Computed values

Compound	Space group	Theory	Volume [Å³ per atom]
Zn4SnPbTe8	Amm2	r²SCAN	32.6
Zr2TiSe6	C2/m	r²SCAN+D3(BJ)	24.4